RuCu8 (I4/mmm, No. 139) (at 3 GPa) was studied in PBEsol, where its density of states within about 0.2 eV of the Fermi energy equals 0.678 states/eV per atom. Within r2SCAN+SOC, AgCu5 (P4/mmm, No. 123) (+0.75% [110] uniaxial strain) is found to have a density of states within about 0.2 eV of the Fermi energy of 0.289 states/eV per atom, a ΔE vs. the undeformed cell of 0.245 meV atom⁻¹ and a uniaxial stress σ (positive in tension) of 0.543 GPa.